Simulation summary

PBEsol run on Mg2LaTe3F (P-6m2) finished: hole eff. mass (directional harmonic avg.) = 0.423 mₑ, Hill-averaged shear modulus GH = 31.19 GPa, Hill Young's modulus EH = 79.83 GPa, second-order elastic constant C11 = 109.0 GPa, second-order elastic constant C12 = 48.16 GPa